α-NaFeO2-type KBiS2 was studied in r²SCAN+rVV10, where its mean electron mass equals 0.29 electron masses. Within HSE, ordered RhSb0.5As0.5 in Pmc2_1 is found to have a theoretical band gap with spin-orbit coupling of 0.00 eV. Within r²SCAN, CaAgF6 in P-1 is found to have a net moment of 0.00 μB per atom. Within r²SCAN, Sr6ZnNb2O12 in C2/m is found to have a quadrupole coupling size (Nb) of 14.4 MHz and a highest NQR line (Nb) of 2.38 MHz. Within r²SCAN+rVV10, CsLaSnI6 in P312 is found to have a mean electron mass of 10.00 electron masses. Within r²SCAN, intermetallic La2YMgCo in P4/mmm is found to have a permittivity at 633 nm (ε1) of -6.0 and a permittivity at 633 nm (ε2) of 15. Within r²SCAN+rVV10, the rubidium silver vanadium selenide Rb2AgVSe4 in Fddd is found to have a bulk modulus of 20 GPa. Within r²SCAN+U, the gadolinium manganese vanadium oxide GdMn3V4O12 in R-3 is found to have a hole mass (in the ab plane) of 9.2 m_e and a hole mass (along c) of 6.3 m_e. Within r²SCAN, the copper gold germanide Cu4Au5Ge in P4/mmm is found to have a volume of 15.3 Å³ per atom. Within r²SCAN, the copper manganese tantalum sulfide Cu6MnTaS8 in P-4m2 is found to have a net moment of 0.00 μB per atom. Within r²SCAN, Y8ZnAl2 in C2/m is found to have a states at the Fermi level of 0.80 per eV per atom. the cesium potassium plutonium oxide Cs2KPuO5 in Immm was studied in r²SCAN, where its distance to the next valence band of its spin equals 0.06 eV. Within r²SCAN+rVV10, C12H16AuS8 in P1 is found to have an energy of formation of -0.03 eV per atom. intermetallic CaY2Rh2 in P4/mbm was studied in r²SCAN, where its reflectance (450 nm) equals 51 %, its reflectance (550 nm) equals 48 %, its reflectance (633 nm) equals 52 % and its reflectance (650 nm) equals 52 %. Within r²SCAN, CaFeB4 in Pbam is found to have an electrons per atom (filled shells, Fe 3d) of 6.7, a band centre from the Fermi level (filled shells, Fe 3d) of -2.33 eV, an electrons per atom (filled shells, B 2p) of 2.7 and a band centre from the Fermi level (filled shells, B 2p) of -3.95 eV. Within r²SCAN, intermetallic CaAgIn6 in Cmmm is found to have a permittivity at 633 nm (ε1) of -30 and a permittivity at 633 nm (ε2) of 18. NiIr2 in Cmcm was studied in r²SCAN, where its mean Bader basin volume (Ni) equals 9.6 Å³ and its mean Bader basin volume (Ir) equals 14.8 Å³. Within r²SCAN, intermetallic Pd12Cu5Au in C2/m is found to have a volume of 14.2 Å³ per atom. Within r²SCAN+rVV10, C13H16BNO2 in C2/c is found to have a hole mass (at 12° from a) of 3.8 m_e, a hole mass (along b) of 12 m_e and a hole mass (at 12° from the normal to the ab plane) of 18 m_e. KAgF4 in I4/mcm was studied in r²SCAN, where its mean Bader charge (K) equals 0.91 e, its mean Bader charge (Ag) equals 1.53 e and its mean Bader charge (F) equals -0.61 e. the rhodium gallium phosphide Rh2GaP in P2_1/c was studied in r²SCAN, where its unscreened plasma energy of free electrons equals 3.67 eV, its least unscreened plasma energy over polarisations equals 2.63 eV, its lowest plasmon equals 20.34 eV, its sunlight absorbed by an opaque piece equals 49 %, its daylight through a 10 nm film equals 26 % and its width of hyperbolic range equals 0.00 eV. AgCuIn2Sn2S8 in Imm2 was studied in r²SCAN, where its hole mass (along a) equals 1.2 m_e, its hole mass (along b) equals 1.4 m_e and its hole mass (along c) equals 1.7 m_e. Within r²SCAN+U, NaLiUI6 in P-31c is found to have a nearest neighbours (Li–I) of 3.03 Å, a nearest neighbours (U–I) of 3.03 Å and a nearest neighbours (Na–I) of 3.24 Å. the lanthanum zirconium nitride LaZr4N6 in Cmcm was studied in r²SCAN, where its field gradient Vzz (La) equals 9.22 ×10²¹ V/m², its field gradient's asymmetry (La) equals 0.40, its quadrupole coupling size (La) equals 45.9 MHz and its highest NQR line (La) equals 9.68 MHz.